Simulation summary

When Sc₄ZrN₂ [P3̄m1, No. 164] is calculated with DFT (r2SCAN) (remark: the magnetic order is undecided), the magnetic moment is 0.09 μB/atom.
We ran hybrid DFT (HSE06) on KSrMg₂CoFe₇O₁₆ [P1, No. 1] and found that its magnetic moment is 0.00 μB/atom.
We ran LAK on AlP [Pbam] and found that its magnetic moment is 0.00 μB/atom.
We ran DFT (r2SCAN) on Co₃Ni₃Cu [P4/nmm, No. 129] (remark: the magnetic order is undecided) and found that its magnetic moment is 0.00 μB/atom.
We ran DFT (r2SCAN) on CrIr [Pmma, No. 51] and found that its magnetic moment is 0.00 μB/atom.
We ran hybrid DFT (HSE06) on BaCaRe₂O₆ [Pmc2₁, No. 26] and found that its magnetic moment is 0.00 μB/atom.
When ZnInTe [I4/mmm] is calculated with r2SCAN+rVV10, the magnetic moment is 0.00 μB/atom.
When MgZnSnSb₂Te [P3m1, No. 156] is calculated with r2SCAN+rVV10, the magnetic moment is 0.00 μB/atom.
When NiSc₃O₆ [R3, No. 146] is calculated with r2SCAN+U (remark: the magnetic order is undecided), the magnetic moment is 0.10 μB/atom.
We ran DFT (r2SCAN) on Ag₂HfTiO₅ [Cmm2, No. 35] and found that its magnetic moment is 0.00 μB/atom.
When Ga5Ge3 [C2] is calculated with DFT (r2SCAN), the magnetic moment is 0.00 μB/atom.
We ran DFT (r2SCAN) on Cr₂Ga₃Si [P4mm, No. 99] and found that its magnetic moment is 0.00 μB/atom.
We ran DFT (r2SCAN) on V₂OS₃ [P2₁/m, No. 11] (remark: the magnetic order is undecided) and found that its magnetic moment is 0.33 μB/atom.
We ran r2SCAN+rVV10 on Bi₂Sn₂O₅ [P1̄, No. 2] and found that its magnetic moment is 0.00 μB/atom.
We ran r2SCAN+rVV10 on NiScAlS4 [Cm] and found that its magnetic moment is 0.00 μB/atom.
We ran r2SCAN+rVV10 on Sc₂Te₂Se [Pbcn, No. 60] and found that its magnetic moment is 0.00 μB/atom.